First-principles data

When antifluorite K2S(111)/cubic InSb(110) is calculated with r2SCAN+rVV10, the work of separation per unit area is 0.19 J m-2, the minimum atom–atom distance between film and substrate is 3.44 Å and the interfacial dipole is -1.06 eV.
We ran r2SCAN+rVV10 on WC-type MoP(10-10)/rhombohedral BaSnF6(10-10) (remark: this method failed a lab check: work of separation) and found that its work of separation per unit area is 0.27 J m-2.
When a cubic Co2MnSi(110)/tetragonal SrTiN2(001) Schottky contact is calculated with r2SCAN+rVV10 with HSE06 band edges (remark: this method failed a lab check: a barrier's change between two metals on one substrate), the Schottky barrier Φ_n is 0.86 eV and the Schottky barrier Φ_p is 1.06 eV.
We ran r2SCAN+rVV10 on Hf(0001) on KTaO3(110) (cubic perovskite structure) and found that its interface spacing is 1.17 Å.